DFT results

F on O's site in alpha-quartz SiO2 (P3221) was studied in HSE06, where its closest fluorine–silicon distance, charge state +1 equals 1.73 Å, its off-centre displacement of the F atom at charge +1 equals 0.13 Å, its closest fluorine–silicon distance, charge state -1 equals 1.70 Å and its off-centre displacement of the F atom at charge -1 equals 1.52 Å.

F on O's site in Si2ON2 (Cmc21) was studied in DD-RSH-CAM (remark: this charge state isn't settled), where its closest fluorine–silicon distance, charge state -2 equals 1.74 Å, its off-centre displacement of the F atom at charge -2 equals 1.61 Å, its closest fluorine–silicon distance, charge state -4 equals 1.73 Å and its off-centre displacement of the F atom at charge -4 equals 1.61 Å.

Fluorine at a substitutional site in Si was studied in r²SCAN, where its closest fluorine–silicon distance, charge state 0 equals 1.65 Å, its off-centre displacement of the F atom at charge 0 equals 0.91 Å, its closest fluorine–silicon distance, charge state -1 equals 1.70 Å and its off-centre displacement of the F atom at charge -1 equals 1.21 Å.